## Ag located at the Σ7 (321)[-111] symmetrical tilt grain boundary in body-centred cubic Mo, A = 0.93 nm² per solute
RPBE results
remark: the same calculation in r2SCAN missed its lab check
segregation energy from a substitutional site in bulk Mo (negative if bound) (most stable site): -0.84 eV

## Cu-segregated Mo(001)/TiN(001) coincidence interface, one solute atom per 0.79 nm², with TiN strained -0.7% and -0.7% to fit a 8:9 surface-cell match at 45° rotation
PBEsol results
remark: not checked against measurements; an idealized interface, with no sites tried inside the TiN
segregation energy from a substitutional site in bulk Mo (negative if bound) (most stable site): -2.23 eV